First-principles data

Q: What does r2SCAN give for the (11-20) surface of InAlN2 (space group P3m1) (8.3 Å film)?
A: The surface energy is 1.5 J/m2.

Task: estimate the PBEsol+D3(BJ) result for a (010)-oriented surface of beta-NaFeO2-type LiInSe2 (12.6 Å film) (remark: doubtful: it includes the strain energy of another functional's geometry).
Answer: surface energy 0.6 J/m2

Task: estimate the PBE result for the (11-20) surface of Ga3AlAs3Sb (space group P3m1) (4.1 Å film).
Answer: surface energy 0.4 J/m2

Task: estimate the LDA result for the (100) surface of ZrSe2 (space group P21/c) (6.4 Å film) (remark: doubtful: it includes the strain energy of another functional's geometry).
Answer: surface energy 0.2 J/m2

Task: estimate the PET-MAD-S 1.6 (machine-learned potential) result for a (11-20)-oriented surface of AgIn (space group P3m1) (4.9 Å film).
Answer: surface energy 0.6 J/m2

Task: estimate the PBE+U result for a (11-20)-oriented surface of delafossite PtCoO2 (5.6 Å film) (remark: doubtful: it includes the strain energy of another functional's geometry).
Answer: surface energy 1.7 J/m2

Q: What does PBEsol give for the (001) surface of B20 CoGe (space group P213) (6.9 Å film)?
A: The surface energy is 1.6 J/m2.

Q: What does PET-OMat-S (machine-learned potential) give for the (010) surface of Sc3AlN4 (space group C2/m) (4.6 Å film)?
A: The surface energy is 2.7 J/m2.

Q: What does PBE give for the (11-20) surface of ZnGeCSe (space group R3m) (7.1 Å film)?
A: The surface energy is 0.6 J/m2.

Task: estimate the PET-OMAD-S (machine-learned potential) result for a (001)-oriented surface of RuIn3 (space group P4_2/mnm) (7.4 Å film).
Answer: surface energy 1.4 J/m2

Task: estimate the PET-MAD-S 1.6 (machine-learned potential) result for a (100)-oriented surface of ordered Ta0.5Nb0.5Te4 (space group P422) (6.5 Å film).
Answer: surface energy 0.1 J/m2

Task: estimate the PET-OMAD-S (machine-learned potential) result for a (11-20)-oriented surface of CaGe2 (space group P-3m1) (18.3 Å film).
Answer: surface energy 0.7 J/m2

Task: estimate the optB86b-vdW result for the (100) surface of HPbOBr (space group Pnma) (10.9 Å film) (remark: doubtful: it includes the strain energy of another functional's geometry).
Answer: surface energy 0.5 J/m2

Q: What does MACE-MPA-0 (machine-learned potential) give for a (010)-oriented surface of Al2AsN (space group Cm) (7.1 Å film)?
A: The surface energy is 0.5 J/m2.

Q: What does PBE give for a (10-10)-oriented surface of Zr3Te2S (space group R32) (9.2 Å film)?
A: The surface energy is 1.0 J/m2.

Q: What does PBE give for a (010)-oriented surface of FeB-type YNi (8.2 Å film) (remark: doubtful: it includes the strain energy of another functional's geometry)?
A: The surface energy is 1.3 J/m2.